Simulation summary

formula	space group	method	remark	bulk modulus [GPa]
BeS4Zn3	P-43m, no. 215	PBEsol	-	83
GeMg4S2Se3	Cm, no. 8	PET-OMAD-S (machine-learned potential)	-	67
Co2InPdSb	P3m1, no. 156	r2SCAN	-	141
MnO6PdSr4	C2/m, no. 12	HSE06	doubtful	100
Sc3Pt2	P-3m1	PET-OMat-S (machine-learned potential)	-	106
SrMgPdZn	R3m	PBEsol	-	43
Sn2PbSi	P3m1	PET-OMat-S (machine-learned potential)	-	38
Ge4HfTa	C2/m, no. 12	PET-OMat-S (machine-learned potential)	-	114